HSE06+SOC predicts that hole-type charge carriers in BaFS₂Y (space group P4/mmm, tetragonal) has a Seebeck coefficient at 900 K and a carrier concentration of 1e+18 cm⁻³ of 645 μV/K, a Seebeck coefficient at 900 K and a carrier concentration of 1e+19 cm⁻³ of 448 μV/K, a Seebeck coefficient at 900 K and a carrier concentration of 1e+20 cm⁻³ of 261 μV/K and a Seebeck coefficient at 900 K and a carrier concentration of 1e+21 cm⁻³ of 133 μV/K.
r2SCAN+SOC predicts that electron carriers in Ca₂O₈SnTi₂ (space group C2/m, monoclinic) has a Seebeck coefficient at 900 K and a carrier concentration of 1e+18 cm⁻³ of -796 μV/K, a Seebeck coefficient at 900 K and a carrier concentration of 1e+19 cm⁻³ of -598 μV/K, a Seebeck coefficient at 900 K and a carrier concentration of 1e+20 cm⁻³ of -400 μV/K and a Seebeck coefficient at 900 K and a carrier concentration of 1e+21 cm⁻³ of -202 μV/K.
r2SCAN+SOC predicts that electron carriers in In₄O₁₂Sn₃ (space group P1, triclinic) has a Seebeck coefficient at 900 K and a carrier concentration of 1e+18 cm⁻³ of -431 μV/K, a Seebeck coefficient at 900 K and a carrier concentration of 1e+19 cm⁻³ of -239 μV/K and a Seebeck coefficient at 900 K and a carrier concentration of 1e+20 cm⁻³ of -87 μV/K.
r2SCAN+SOC predicts that electron carriers in C₁₆H₁₆I₂O₁₄Zn₂ (space group C2, monoclinic) (remark: The electrons are so heavy that they may hop rather than move in bands, which the calculation assumes) has a Seebeck coefficient at 900 K and a carrier concentration of 1e+18 cm⁻³ of -746 μV/K, a Seebeck coefficient at 900 K and a carrier concentration of 1e+19 cm⁻³ of -547 μV/K, a Seebeck coefficient at 900 K and a carrier concentration of 1e+20 cm⁻³ of -348 μV/K and a Seebeck coefficient at 900 K and a carrier concentration of 1e+21 cm⁻³ of -145 μV/K.
r2SCAN+SOC gives electron carriers in α-arsenic telluride (remark: The undoped crystal's own electrons and holes change the coefficient by 10 μV/K or more up to 10¹⁸ per cm³ at 600 K and up to 10¹⁹ at 900 K, and the second set's often at heavier doping and lower temperature too. Those values hang on the gap, and on giving electrons and holes the same relaxation time. r2SCAN usually makes a gap too narrow. HSE06 gives these bands a gap of 0.58 eV) a Seebeck coefficient at 900 K and a carrier concentration of 1e+18 cm⁻³ of -142 μV/K, a Seebeck coefficient at 900 K and a carrier concentration of 1e+19 cm⁻³ of -242 μV/K, a Seebeck coefficient at 900 K and a carrier concentration of 1e+20 cm⁻³ of -232 μV/K and a Seebeck coefficient at 900 K and a carrier concentration of 1e+21 cm⁻³ of -102 μV/K.
HSE06+SOC gives hole-type charge carriers in Ag₆AsS₆Sb (space group R3, rhombohedral) a Seebeck coefficient at 900 K and a carrier concentration of 1e+18 cm⁻³ of 564 μV/K, a Seebeck coefficient at 900 K and a carrier concentration of 1e+19 cm⁻³ of 367 μV/K, a Seebeck coefficient at 900 K and a carrier concentration of 1e+20 cm⁻³ of 181 μV/K and a Seebeck coefficient at 900 K and a carrier concentration of 1e+21 cm⁻³ of 47 μV/K.
r2SCAN+SOC gives hole-type charge carriers in In₃S₆Sc (space group R3, rhombohedral) a Seebeck coefficient at 900 K and a carrier concentration of 1e+18 cm⁻³ of 800 μV/K, a Seebeck coefficient at 900 K and a carrier concentration of 1e+19 cm⁻³ of 601 μV/K, a Seebeck coefficient at 900 K and a carrier concentration of 1e+20 cm⁻³ of 404 μV/K and a Seebeck coefficient at 900 K and a carrier concentration of 1e+21 cm⁻³ of 211 μV/K.
r2SCAN+SOC predicts that electron carriers in BiO₃Y (space group Pnma, orthorhombic) has a Seebeck coefficient at 900 K and a carrier concentration of 1e+18 cm⁻³ of -785 μV/K, a Seebeck coefficient at 900 K and a carrier concentration of 1e+19 cm⁻³ of -587 μV/K, a Seebeck coefficient at 900 K and a carrier concentration of 1e+20 cm⁻³ of -388 μV/K and a Seebeck coefficient at 900 K and a carrier concentration of 1e+21 cm⁻³ of -190 μV/K.
r2SCAN+SOC gives electron carriers in yttrium hexacyanocobaltate (space group P6₃/mmc, hexagonal) a Seebeck coefficient at 900 K and a carrier concentration of 1e+18 cm⁻³ of -781 μV/K, a Seebeck coefficient at 900 K and a carrier concentration of 1e+19 cm⁻³ of -582 μV/K, a Seebeck coefficient at 900 K and a carrier concentration of 1e+20 cm⁻³ of -386 μV/K and a Seebeck coefficient at 900 K and a carrier concentration of 1e+21 cm⁻³ of -204 μV/K.
HSE06+SOC gives hole-type charge carriers in β-zinc tetraborate a Seebeck coefficient at 900 K and a carrier concentration of 1e+18 cm⁻³ of 744 μV/K, a Seebeck coefficient at 900 K and a carrier concentration of 1e+19 cm⁻³ of 546 μV/K, a Seebeck coefficient at 900 K and a carrier concentration of 1e+20 cm⁻³ of 349 μV/K and a Seebeck coefficient at 900 K and a carrier concentration of 1e+21 cm⁻³ of 164 μV/K.
r2SCAN+SOC predicts that electron carriers in Ag₃P₇Si (space group P2₁/m, monoclinic) (remark: The undoped crystal's own electrons and holes change the coefficient by 10 μV/K or more up to 10¹⁸ per cm³ at 600 K and up to 10¹⁹ at 900 K, and the second set's often at heavier doping and lower temperature too. Those values hang on the gap, and on giving electrons and holes the same relaxation time. r2SCAN usually makes a gap too narrow. HSE06 gives these bands a gap of 0.96 eV) has a Seebeck coefficient at 900 K and a carrier concentration of 1e+18 cm⁻³ of -128 μV/K, a Seebeck coefficient at 900 K and a carrier concentration of 1e+19 cm⁻³ of -362 μV/K, a Seebeck coefficient at 900 K and a carrier concentration of 1e+20 cm⁻³ of -254 μV/K and a Seebeck coefficient at 900 K and a carrier concentration of 1e+21 cm⁻³ of -98 μV/K.
HSE06+SOC predicts that holes in RhSbO4 (space group I41md) has a Seebeck coefficient at 900 K and a carrier concentration of 1e+18 cm⁻³ of 846 μV/K, a Seebeck coefficient at 900 K and a carrier concentration of 1e+19 cm⁻³ of 648 μV/K, a Seebeck coefficient at 900 K and a carrier concentration of 1e+20 cm⁻³ of 449 μV/K and a Seebeck coefficient at 900 K and a carrier concentration of 1e+21 cm⁻³ of 251 μV/K.
r2SCAN+SOC gives hole-type charge carriers in Bi₂Se₅Sn₂ (space group P3̄m1, trigonal) (remark: The undoped crystal's own electrons and holes change the coefficient by 10 μV/K or more up to 10¹⁹ per cm³ at 300 K, up to 10²⁰ at 600 K and up to 10²⁰ at 900 K, and the second set's often at heavier doping and lower temperature too. Those values hang on the gap, and on giving electrons and holes the same relaxation time. r2SCAN usually makes a gap too narrow. HSE06 gives these bands a gap of 0.14 eV) a Seebeck coefficient at 900 K and a carrier concentration of 1e+18 cm⁻³ of 91 μV/K, a Seebeck coefficient at 900 K and a carrier concentration of 1e+19 cm⁻³ of 101 μV/K, a Seebeck coefficient at 900 K and a carrier concentration of 1e+20 cm⁻³ of 170 μV/K and a Seebeck coefficient at 900 K and a carrier concentration of 1e+21 cm⁻³ of 118 μV/K.
r2SCAN+SOC gives electron carriers in IrSSb (space group Pca2₁, orthorhombic) a Seebeck coefficient at 900 K and a carrier concentration of 1e+18 cm⁻³ of -598 μV/K, a Seebeck coefficient at 900 K and a carrier concentration of 1e+19 cm⁻³ of -407 μV/K, a Seebeck coefficient at 900 K and a carrier concentration of 1e+20 cm⁻³ of -222 μV/K and a Seebeck coefficient at 900 K and a carrier concentration of 1e+21 cm⁻³ of -120 μV/K.
hybrid DFT (HSE06) gives holes in NdOBr (space group P4/nmm) a Seebeck coefficient at 900 K and a carrier concentration of 1e+18 cm⁻³ of 795 μV/K, a Seebeck coefficient at 900 K and a carrier concentration of 1e+19 cm⁻³ of 597 μV/K, a Seebeck coefficient at 900 K and a carrier concentration of 1e+20 cm⁻³ of 400 μV/K and a Seebeck coefficient at 900 K and a carrier concentration of 1e+21 cm⁻³ of 211 μV/K.
r2SCAN+SOC gives hole-type charge carriers in BiCuMo₂O₈ (space group P1, triclinic) (remark: The undoped crystal's own electrons and holes change the coefficient by 10 μV/K or more up to 10¹⁸ per cm³ at 600 K and up to 10²⁰ at 900 K, and the second set's often at heavier doping and lower temperature too. Those values, of which some even have their sign reversed, hang on the gap, and on giving electrons and holes the same relaxation time. r2SCAN usually makes a gap too narrow. HSE06 gives these bands a gap of 1.65 eV; The holes are so heavy that they may hop rather than move in bands, which the calculation assumes) a Seebeck coefficient at 900 K and a carrier concentration of 1e+18 cm⁻³ of -319 μV/K, a Seebeck coefficient at 900 K and a carrier concentration of 1e+19 cm⁻³ of 41 μV/K, a Seebeck coefficient at 900 K and a carrier concentration of 1e+20 cm⁻³ of 380 μV/K and a Seebeck coefficient at 900 K and a carrier concentration of 1e+21 cm⁻³ of 192 μV/K.
r2SCAN+SOC predicts that hole-type charge carriers in In₄N₁₂P₆S (space group Cm, monoclinic) (remark: The undoped crystal's own electrons and holes change the coefficient by 10 μV/K or more up to 10¹⁹ per cm³ at 900 K, and the second set's often at heavier doping and lower temperature too. Those values hang on the gap, and on giving electrons and holes the same relaxation time. r2SCAN usually makes a gap too narrow. HSE06 gives these bands a gap of 1.52 eV) has a Seebeck coefficient at 900 K and a carrier concentration of 1e+18 cm⁻³ of 216 μV/K, a Seebeck coefficient at 900 K and a carrier concentration of 1e+19 cm⁻³ of 511 μV/K, a Seebeck coefficient at 900 K and a carrier concentration of 1e+20 cm⁻³ of 331 μV/K and a Seebeck coefficient at 900 K and a carrier concentration of 1e+21 cm⁻³ of 128 μV/K.
r2SCAN+SOC predicts that electron carriers in CaFS₂Sn (space group P4/nmm, tetragonal) (remark: The undoped crystal's own electrons and holes change the coefficient by 10 μV/K or more up to 10²¹ per cm³ at 300 K, up to 10²¹ at 600 K and up to 10²¹ at 900 K, and the second set's often at heavier doping and lower temperature too. Those values hang on the overlap, and on giving electrons and holes the same relaxation time. r2SCAN can close a real gap) has a Seebeck coefficient at 900 K and a carrier concentration of 1e+18 cm⁻³ of -8 μV/K, a Seebeck coefficient at 900 K and a carrier concentration of 1e+19 cm⁻³ of -8 μV/K, a Seebeck coefficient at 900 K and a carrier concentration of 1e+20 cm⁻³ of -8 μV/K and a Seebeck coefficient at 900 K and a carrier concentration of 1e+21 cm⁻³ of -4 μV/K.
r2SCAN+SOC predicts that electron carriers in BiCaSe₄Y (space group P2/m, monoclinic) has a Seebeck coefficient at 900 K and a carrier concentration of 1e+18 cm⁻³ of -615 μV/K, a Seebeck coefficient at 900 K and a carrier concentration of 1e+19 cm⁻³ of -419 μV/K, a Seebeck coefficient at 900 K and a carrier concentration of 1e+20 cm⁻³ of -224 μV/K and a Seebeck coefficient at 900 K and a carrier concentration of 1e+21 cm⁻³ of -68 μV/K.
HSE06+SOC gives electron carriers in AlCaF₁₄Mg₃Na₃ (space group R3̄m, rhombohedral) a Seebeck coefficient at 900 K and a carrier concentration of 1e+18 cm⁻³ of -560 μV/K, a Seebeck coefficient at 900 K and a carrier concentration of 1e+19 cm⁻³ of -363 μV/K and a Seebeck coefficient at 900 K and a carrier concentration of 1e+20 cm⁻³ of -176 μV/K.
HSE06+SOC gives electrons in TaSb2 (space group C2/m) a Seebeck coefficient at 900 K and a carrier concentration of 1e+18 cm⁻³ of -36 μV/K, a Seebeck coefficient at 900 K and a carrier concentration of 1e+19 cm⁻³ of -37 μV/K, a Seebeck coefficient at 900 K and a carrier concentration of 1e+20 cm⁻³ of -49 μV/K and a Seebeck coefficient at 900 K and a carrier concentration of 1e+21 cm⁻³ of -63 μV/K.
r2SCAN+SOC predicts that electron carriers in BaS₃Sn₂ (space group P2₁/m, monoclinic) has a Seebeck coefficient at 900 K and a carrier concentration of 1e+18 cm⁻³ of -624 μV/K, a Seebeck coefficient at 900 K and a carrier concentration of 1e+19 cm⁻³ of -426 μV/K, a Seebeck coefficient at 900 K and a carrier concentration of 1e+20 cm⁻³ of -230 μV/K and a Seebeck coefficient at 900 K and a carrier concentration of 1e+21 cm⁻³ of -72 μV/K.
r2SCAN+SOC gives electron carriers in AsRuTe (space group P2₁/c, monoclinic) (remark: The undoped crystal's own electrons and holes change the coefficient by 10 μV/K or more up to 10¹⁸ per cm³ at 900 K, and the second set's often at heavier doping and lower temperature too. Those values hang on the gap, and on giving electrons and holes the same relaxation time. r2SCAN usually makes a gap too narrow. HSE06 gives these bands a gap of 1.60 eV) a Seebeck coefficient at 900 K and a carrier concentration of 1e+18 cm⁻³ of -571 μV/K, a Seebeck coefficient at 900 K and a carrier concentration of 1e+19 cm⁻³ of -528 μV/K, a Seebeck coefficient at 900 K and a carrier concentration of 1e+20 cm⁻³ of -334 μV/K and a Seebeck coefficient at 900 K and a carrier concentration of 1e+21 cm⁻³ of -154 μV/K.
HSE06+SOC predicts that hole-type charge carriers in half-Heusler BiHfRh has a Seebeck coefficient at 900 K and a carrier concentration of 1e+18 cm⁻³ of 383 μV/K, a Seebeck coefficient at 900 K and a carrier concentration of 1e+19 cm⁻³ of 447 μV/K, a Seebeck coefficient at 900 K and a carrier concentration of 1e+20 cm⁻³ of 259 μV/K and a Seebeck coefficient at 900 K and a carrier concentration of 1e+21 cm⁻³ of 107 μV/K.